Q: What does r2SCAN+rVV10 give for the (100) face of YNiCuSi2 in I-4m2, #119 (thickness t = 5.9 Å)?
A: The surface energy per unit area is 2.1 J/m^2.

Q: What does PET-OMat-S (machine-learned potential) give for the (11-20) face of CaLaNi4Ge2 in P-6m2, #187 (thickness t = 4.1 Å)?
A: The surface energy per unit area is 1.2 J/m^2.

Task: estimate the DFT-HSE06 result for the (101) surface of Sr5AgZn4 in P4/mmm (7.5 Å film) (remark: doubtful: it includes the strain energy of another functional's geometry).
Answer: surface energy per unit area 0.6 J/m^2

Q: What does SevenNet-0 (machine-learned potential) give for the (110) face of Mg5Pd4In4 in I4/m, #87 (thickness t = 8.6 Å)?
A: The surface energy per unit area is 0.5 J/m^2.

Q: What does MEAM (force field) give for the (100) face of CoPt3 in I4/mmm, #139 (thickness t = 3.8 Å) (remark: doubtful: this method may have relaxed the cell to another structure than the given one)?
A: The surface energy per unit area is 3.0 J/m^2.

Q: What does DFT-r2SCAN give for the (001) face of Pt6Pd5Ga in Immm, #71 (thickness t = 11.7 Å)?
A: The surface energy per unit area is 1.9 J/m^2.

Task: estimate the vdW-DF2 result for the (010) face of YO2 in C2/m, #12 (thickness t = 7.4 Å) (remark: doubtful: it includes the strain energy of another functional's geometry).
Answer: surface energy per unit area 1.4 J/m^2

Task: estimate the DFT-PBEsol result for the (10-10) face of kotulskite (palladium monotelluride) in P63/mmc, #194 (thickness t = 3.6 Å).
Answer: surface energy per unit area 0.5 J/m^2

Task: estimate the DFT-r2SCAN result for the (001) face of Sc2InN3 in Pmmn, #59 (thickness t = 9.6 Å).
Answer: surface energy per unit area 2.0 J/m^2

Task: estimate the r2SCAN+D4 result for the (11-20) face of ordered Na0.5Li0.5O in P63/mmc, #194 (thickness t = 6.6 Å).
Answer: surface energy per unit area 0.9 J/m^2

Task: estimate the DFT-HSE06 result for the (010) face of Pb3SnSe2Te2 in Cm, #8 (thickness t = 6.6 Å).
Answer: surface energy per unit area 0.4 J/m^2

Q: What does DFT (LDA) give for the (11-20) face of RhAuSn2 in P-3m1, #164 (thickness t = 10.4 Å) (remark: doubtful: it includes the strain energy of another functional's geometry)?
A: The surface energy per unit area is 1.2 J/m^2.

Task: estimate the r2SCAN+SOC result for the (11-20) face of Ti2PBi in P63/mmc, #194 (thickness t = 7.3 Å) (remark: doubtful: it includes the strain energy of another functional's geometry).
Answer: surface energy per unit area 1.4 J/m^2

Task: estimate the DFT-PBEsol result for the (010) face of MgSn5Te6 in C2/m, #12 (thickness t = 13.2 Å).
Answer: surface energy per unit area 0.3 J/m^2

Q: What does mBEEF give for the (10-10) face of ScHf2N3 in P-3m1, #164 (thickness t = 11.0 Å) (remark: doubtful: it includes the strain energy of another functional's geometry)?
A: The surface energy per unit area is 2.8 J/m^2.

Q: What does HSE12 give for the (010) face of CsK2Cl3 in Immm, #71 (thickness t = 6.6 Å) (remark: doubtful: it includes the strain energy of another functional's geometry)?
A: The surface energy per unit area is 0.1 J/m^2.

Task: estimate the r2SCAN+rVV10 result for the (110) face of Cs2RbAsF6 in Fm-3m, #225 (thickness t = 13.3 Å).
Answer: surface energy per unit area 0.2 J/m^2

Q: What does DFT (LDA) give for the (100) surface of Pb5S3SeTe in Imm2 (6.4 Å film) (remark: doubtful: it includes the strain energy of another functional's geometry)?
A: The surface energy per unit area is 0.7 J/m^2.

Task: estimate the PET-OMat-S+D3(BJ) (machine-learned potential) result for the (010) face of CsVO3 (cesium vanadium trioxide) in Pbcm, #57 (thickness t = 12.1 Å).
Answer: surface energy per unit area 0.2 J/m^2

Task: estimate the Stillinger-Weber (force field) result for the (100) face of Cd2HgS2Te in Imm2, #44 (thickness t = 12.9 Å).
Answer: surface energy per unit area 0.7 J/m^2

Task: estimate the DFT-PBEsol result for the (001) face of InAl8 in I4/mmm, #139 (thickness t = 8.0 Å).
Answer: surface energy per unit area 1.0 J/m^2

Task: estimate the DFT-r2SCAN result for the (100) surface of V2Pt3Pd in Cmmm (7.7 Å film) (remark: doubtful: it includes the strain energy of another functional's geometry).
Answer: surface energy per unit area 2.3 J/m^2

Q: What does r2SCAN+SOC give for the (11-20) face of ordered Hf0.75Ti0.25P in P3m1, #156 (thickness t = 5.4 Å) (remark: doubtful: it includes the strain energy of another functional's geometry)?
A: The surface energy per unit area is 1.8 J/m^2.

Task: estimate the DFT-HSE06 result for the (100) face of BaAg2Ge2 in I4/mmm, #139 (thickness t = 6.8 Å) (remark: doubtful: it includes the strain energy of another functional's geometry).
Answer: surface energy per unit area 0.8 J/m^2

Q: What does DFT-HSE06 give for the (100) face of La2Sc2Ge2N in I4/mmm, #139 (thickness t = 8.7 Å) (remark: doubtful: it includes the strain energy of another functional's geometry)?
A: The surface energy per unit area is 1.4 J/m^2.

Task: estimate the DFT-r2SCAN result for the (001) surface of BaCu2Se2 in Pnma (10.6 Å film).
Answer: surface energy per unit area 0.6 J/m^2

Task: estimate the DFT-r2SCAN result for the (10-10) face of NiAuSn6 in R-3, #148 (thickness t = 3.7 Å).
Answer: surface energy per unit area 0.5 J/m^2

Task: estimate the PET-MAD-S 1.6+D3(BJ) (machine-learned potential) result for the (001) face of Ca2BiF in P21/c, #14 (thickness t = 10.3 Å).
Answer: surface energy per unit area 0.5 J/m^2

Task: estimate the DFT-r2SCAN result for the (100) face of In5PAs2Sb2 in Imm2, #44 (thickness t = 8.8 Å).
Answer: surface energy per unit area 0.5 J/m^2

Q: What does DFT-HSE06 give for the (10-10) face of Mg6La2Ge3 in P-62m, #189 (thickness t = 14.2 Å) (remark: doubtful: it includes the strain energy of another functional's geometry)?
A: The surface energy per unit area is 1.0 J/m^2.

Task: estimate the HSE12 result for the (010) face of Sc2TiRu3Si3 in Amm2, #38 (thickness t = 17.4 Å) (remark: doubtful: it includes the strain energy of another functional's geometry).
Answer: surface energy per unit area 2.5 J/m^2

Task: estimate the DFT-PBEsol result for the (100) face of Rb2AgBiCl6 (rubidium silver bismuth chloride) in I4/m, #87 (thickness t = 11.0 Å).
Answer: surface energy per unit area 0.2 J/m^2